C10H10Cl4N2Pt (space group C2/m) by HSE06+D3(BJ) -> formation energy -0.23 eV atom⁻¹
hexagonal KNaRbSb (space group #186) by rSCAN -> formation energy -0.54 eV atom⁻¹
tetragonal Ag8Co (space group #139) by r2SCAN -> formation energy 0.11 eV atom⁻¹
tetragonal CoRu8 (space group #139) by r2SCAN -> formation energy 0.42 eV atom⁻¹